Computed values

Compound; Case; Functional; Remark; Stable charge state at the a-La2O3 VBM [e]; Thermodynamically stable charge state for E_F at the a-La2O3 CBM [e]
H-decorated O vacancy near the interface of amorphous La2O3 on amorphous SiO2; d_int = 6.1 Å (in a-La2O3, from interface #1); HSE06 hybrid DFT; "one site in one model; shallow levels aren't counted; the passivant doesn't stay bonded at the defect; includes a wider rearrangement of the stack; its depth differs with its charge"; 3; 1